DFT results

r2SCAN+rVV10 run on KNdTe4 [P4/nbm] finished: energy released on O2 uptake = 6.86 eV per molecule, first-step gravimetric O2 capacity = 1.4 %
r2SCAN+rVV10 run on Fr2MgSnTe4 [C2/c] finished: V/N = 43.6 Å^3/atom
HSE06 run on LiYTe2 [P-3m1] finished: computed band gap = 1.78 eV
r2SCAN run on Mg3OsH6 [Cc] finished: ρ_calc = 4.30 g/cm^3, energy relative to competing phases = 29 meV per atom, cohesive energy of the solid = 3.06 eV per atom
r2SCAN+D4 run on SiH2IF [P2_1/m] finished: ρ_calc = 2.91 g/cm^3, energy relative to competing phases = 32 meV per atom
r2SCAN+U run on K8Ni2W3O16 [C2] finished: V/N = 19.4 Å^3/atom
r2SCAN+rVV10 run on lenaite (silver iron sulfide) finished: ρ_calc = 4.63 g/cm^3, energy relative to competing phases = 7 meV per atom, cohesive energy of the solid = 3.98 eV per atom [expt.: density 4.53 g/cm³ (chalcopyrite)]
r2SCAN+rVV10 run on CuHg2InTe4 [I-42m] finished: B0 = 47 GPa
r2SCAN+U run on MgMnCl4 [P21212] finished: magnetization M = 0.00 Bohr magnetons per atom
G0W0 from r2SCAN run on TlRa2TaO6 [Fm-3m], start: r²SCAN finished: minimum direct gap from r²SCAN-based G₀W₀ = 4.01 eV, offset of the smallest direct gap above the band gap in G0W0 starting from r2SCAN = 0.09 eV
PBE run on IrZnGa2 [P4_2/mnm] finished: ρ_calc = 9.11 g/cm^3, energy relative to competing phases = -51 meV per atom, cohesive energy of the solid = 3.81 eV per atom, N(EF) = 0.08 per eV per atom
r2SCAN run on LuCuZnAs2 [P3m1] finished: ρ_calc = 8.00 g/cm^3, energy relative to competing phases = 25 meV per atom, cohesive energy of the solid = 3.83 eV per atom